- polar orthorhombic (Pca21) HfO2 with Lu on 6.25% of the cation sites and compensating vacancies on 1.56% of the O sites, (111) film at +2% biaxial strain, one quasi-random Hf30Lu2O63 cell, single domain, axis 1 the long one and 3 along the polarization as counted from fluorite: LDA (remark: not checked against measurements) C<sub>44</sub> 82 GPa, C<sub>55</sub> 71 GPa, C<sub>66</sub> 111 GPa
- polar Pca2₁ phase of HfO<sub>2</sub> with 6.25 cat.% Ba and 6.25 cat.% W, σ = 0, Hf<sub>28</sub>Ba<sub>2</sub>W<sub>2</sub>O<sub>64</sub> SQS (one configuration), monodomain, direction 1 = longest axis, direction 3 = +P defined from the fluorite structure: PBEsol (remark: not checked against measurements) C<sub>44</sub> 79 GPa, C<sub>55</sub> 71 GPa, C<sub>66</sub> 105 GPa
- Ge-doped polar orthorhombic Hf<sub>0.75</sub>Zr<sub>0.25</sub>O<sub>2</sub> (Pca2₁) with Ge on 3.12% of cation sites, σ = 0, Hf<sub>23</sub>Zr<sub>8</sub>GeO<sub>64</sub> SQS (one configuration), monodomain, direction 1 = longest axis, direction 3 = +P defined from the fluorite structure: HSE06 (remark: not checked against measurements) C<sub>44</sub> 91 GPa, C<sub>55</sub> 75 GPa, C<sub>66</sub> 120 GPa
- polar Pca2₁ phase of Hf<sub>0.5</sub>Zr<sub>0.5</sub>O<sub>2</sub> with 6.25 cat.% Ca and 12.5 cat.% Ta, σ = 0, Hf<sub>13</sub>Zr<sub>13</sub>Ta<sub>4</sub>Ca<sub>2</sub>O<sub>64</sub> SQS (one configuration), monodomain, direction 1 = longest axis, direction 3 = +P defined from the fluorite structure: LDA (remark: not checked against measurements) C<sub>44</sub> 86 GPa, C<sub>55</sub> 92 GPa, C<sub>66</sub> 130 GPa
- polar Pca2₁ phase of HfO<sub>2</sub> with 3.12 cat.% Sc and 3.12 cat.% P, σ = 0, Hf<sub>30</sub>ScPO<sub>64</sub> SQS (one configuration), monodomain, direction 1 = longest axis, direction 3 = +P defined from the fluorite structure: HSE06 (remark: not checked against measurements) C<sub>44</sub> 91 GPa, C<sub>55</sub> 75 GPa, C<sub>66</sub> 117 GPa
- polar Pca2₁ phase of ZrO<sub>2</sub> with 3.12 cat.% Si and 3.12 cat.% Sn, σ = 0, Zr<sub>30</sub>SiSnO<sub>64</sub> SQS (one configuration), monodomain, direction 1 = longest axis, direction 3 = +P defined from the fluorite structure: r2SCAN+rVV10 (remark: not checked against measurements) C<sub>44</sub> 78 GPa, C<sub>55</sub> 65 GPa, C<sub>66</sub> 106 GPa
- polar Pca2₁ phase of Hf<sub>0.5</sub>Zr<sub>0.5</sub>O<sub>2</sub> with 12.5 cat.% La and 6.25 cat.% Mo, σ = 0, Hf<sub>13</sub>Zr<sub>13</sub>La<sub>4</sub>Mo<sub>2</sub>O<sub>64</sub> SQS (one configuration), monodomain, direction 1 = longest axis, direction 3 = +P defined from the fluorite structure: r2SCAN+rVV10 (remark: not checked against measurements) C<sub>44</sub> 71 GPa, C<sub>55</sub> 56 GPa, C<sub>66</sub> 94 GPa
- polar orthorhombic ZrO<sub>2</sub> (space group 29) with cation-site Tm at 6.25% and compensating O vacancies on 1.56% of the O sublattice, σ = 0, Zr<sub>30</sub>Tm<sub>2</sub>O<sub>63</sub> SQS (one configuration), monodomain, direction 1 = longest axis, direction 3 = +P defined from the fluorite structure: r2SCAN (remark: not checked against measurements) C<sub>44</sub> 80 GPa, C<sub>55</sub> 72 GPa, C<sub>66</sub> 107 GPa
- polar orthorhombic (Pca21) Hf0.5Zr0.5O2 with Ba on 6.25% of the cation sites and compensating vacancies on 3.12% of the O sites, (001) film at 0% biaxial strain, one quasi-random Hf15Zr15Ba2O62 cell, single domain, axis 1 the long one and 3 along the polarization as counted from fluorite: r2SCAN (remark: not checked against measurements) C<sub>44</sub> 85 GPa, C<sub>55</sub> 73 GPa, C<sub>66</sub> 99 GPa
- Ti-doped polar orthorhombic Hf<sub>0.5</sub>Zr<sub>0.5</sub>O<sub>2</sub> (Pca2₁) with Ti on 12.5% of cation sites, (111)-oriented film, ε = +2% (biaxial), one Hf<sub>14</sub>Zr<sub>14</sub>Ti<sub>4</sub>O<sub>64</sub> special quasirandom structure, monodomain, x1 along the long cell axis, x3 along P referenced to fluorite: PBEsol (remark: not checked against measurements) C<sub>44</sub> 73 GPa, C<sub>55</sub> 25 GPa, C<sub>66</sub> 91 GPa
- polar Pca2₁ phase of Hf<sub>0.5</sub>Zr<sub>0.5</sub>O<sub>2</sub> with 3.12 cat.% Al and 3.12 cat.% P, σ = 0, Hf<sub>15</sub>Zr<sub>15</sub>AlPO<sub>64</sub> SQS (one configuration), monodomain, direction 1 = longest axis, direction 3 = +P defined from the fluorite structure: r2SCAN+rVV10 (remark: not checked against measurements) C<sub>44</sub> 77 GPa, C<sub>55</sub> 64 GPa, C<sub>66</sub> 100 GPa
- polar orthorhombic (Pca21) ZrO2 with Y on 12.5% of the cation sites and compensating vacancies on 3.12% of the O sites, (001) film at -2% biaxial strain, one quasi-random Zr28Y4O62 cell, single domain, axis 1 the long one and 3 along the polarization as counted from fluorite: PBEsol (remark: not checked against measurements; a more distorted form of the stress-free polar phase is lower; linear only in small strains) C<sub>44</sub> 62 GPa, C<sub>55</sub> 65 GPa, C<sub>66</sub> 103 GPa
- polar orthorhombic (Pca21) Hf0.5Zr0.5O2 with La on 3.12% of the cation sites and P on 3.12% of the cation sites, stress-free, one quasi-random Hf15Zr15LaPO64 cell, single domain, axis 1 the long one and 3 along the polarization as counted from fluorite: r2SCAN (remark: not checked against measurements) C<sub>44</sub> 84 GPa, C<sub>55</sub> 72 GPa, C<sub>66</sub> 109 GPa
- Ga,F-codoped polar orthorhombic Hf<sub>0.5</sub>Zr<sub>0.5</sub>O<sub>2</sub> (Pca2₁) with Ga on 3.12% of cation sites and F on 1.56% of anion sites, σ = 0, Zr<sub>16</sub>Hf<sub>15</sub>GaO<sub>63</sub>F SQS (one configuration), monodomain, direction 1 = longest axis, direction 3 = +P defined from the fluorite structure: HSE06 (remark: not checked against measurements) C<sub>44</sub> 88 GPa, C<sub>55</sub> 79 GPa, C<sub>66</sub> 121 GPa
- polar orthorhombic (Pca21) HfO2 with Tb on 6.25% of the cation sites and compensating vacancies on 1.56% of the O sites, stress-free, one quasi-random Hf30Tb2O63 cell, single domain, axis 1 the long one and 3 along the polarization as counted from fluorite: HSE06 (remark: not checked against measurements) C<sub>44</sub> 92 GPa, C<sub>55</sub> 78 GPa, C<sub>66</sub> 119 GPa
- Pca2_1 Hf<sub>0.5</sub>Zr<sub>0.5</sub>O<sub>2</sub>:(La,Gd) with 6.25% La and 6.25% Gd on the cation sublattice and 3.12% charge-compensating V_O on the O sublattice, σ = 0, Hf<sub>14</sub>Zr<sub>14</sub>La<sub>2</sub>Gd<sub>2</sub>O<sub>62</sub> SQS (one configuration), monodomain, direction 1 = longest axis, direction 3 = +P defined from the fluorite structure: r2SCAN (remark: not checked against measurements) C<sub>44</sub> 74 GPa, C<sub>55</sub> 59 GPa, C<sub>66</sub> 94 GPa
- polar orthorhombic (Pca21) HfO2 with Si on 6.25% of the cation sites and Sn on 6.25% of the cation sites, stress-free, one quasi-random Hf28Si2Sn2O64 cell, single domain, axis 1 the long one and 3 along the polarization as counted from fluorite: r2SCAN (remark: not checked against measurements; the polar phase is strongly distorted) C<sub>44</sub> 79 GPa, C<sub>55</sub> 19 GPa, C<sub>66</sub> 75 GPa
- polar Pca2₁ phase of Hf<sub>0.5</sub>Zr<sub>0.5</sub>O<sub>2</sub> with 3.12 cat.% Ba and 6.25 cat.% Ta, σ = 0, Zr<sub>15</sub>Hf<sub>14</sub>Ta<sub>2</sub>BaO<sub>64</sub> SQS (one configuration), monodomain, direction 1 = longest axis, direction 3 = +P defined from the fluorite structure: r2SCAN (remark: not checked against measurements) C<sub>44</sub> 85 GPa, C<sub>55</sub> 81 GPa, C<sub>66</sub> 119 GPa
- o-ZrO<sub>2</sub> (Pca21) with 6.25 cation % Al filled layer by layer into adjacent cation planes stacked along [001] and compensating vacancies at 1.56% of the O positions, fully relaxed (zero stress), Zr<sub>30</sub>Al<sub>2</sub>O<sub>63</sub> supercell, single ferroelectric domain, Voigt axes 1 ∥ long lattice vector and 3 ∥ P counted from fluorite: PBEsol (remark: not checked against measurements) C<sub>44</sub> 72 GPa, C<sub>55</sub> 68 GPa, C<sub>66</sub> 107 GPa
- HfO<sub>2</sub>:S in the polar Pca21 orthorhombic phase, 3.12% anion-site substitution, fully relaxed (zero stress), Hf<sub>32</sub>O<sub>62</sub>S<sub>2</sub> supercell, single ferroelectric domain, Voigt axes 1 ∥ long lattice vector and 3 ∥ P counted from fluorite: LDA (remark: not checked against measurements) C<sub>44</sub> 84 GPa, C<sub>55</sub> 100 GPa, C<sub>66</sub> 140 GPa